Calculated properties

With r2SCAN+rVV10, we obtain for Ti(NMe2)4 adsorbed on a free monolayer of MoS2 (0.72 intact molecules per nm²) a net atoms-in-molecules (Bader) charge on the adsorbate of 0.04 e and an adsorption-induced vacuum level shift of -0.23 eV.
Calculations on wurtzite GaN with La on 33.3% of the cation sites ((0001) film at 0% biaxial strain, one quasi-random Ga32La16N48 cell) with PBEsol (remark: not checked against measurements) yield an ε⊥^S (static, E ⊥ c) of 18.52 and a clamped static relative permittivity along the c axis of 20.97.
Calculations on a Cl atom (in a molecule with no bond to the surface; bonded to Si; accepting an H bond from O; one of 3 alike) of intact adsorbed Si(nPr)Cl3 on amorphous SiO2 with a surface OH density of 4.1 nm⁻² (0.69 nm⁻² coverage) with HSE06 ΔSCF on r2SCAN+rVV10 geometries (remark: its lab check passed, but had no case like this; one small patch, and a learned potential made the glass; the surface is metastable, as it has a lower form) yield a Cl 2p3/2 core ionization energy (relative to the vacuum level of the surface with no adsorbate, calibrated using one experimental peak) of 205.90 eV.
With r²SCAN, we obtain for LuRuB2 (Pnma) (r2SCAN structure, axes b < a < c) an areal ballistic conductance for transport normal to the (111) plane of 0.350 ×10¹⁵ S/m².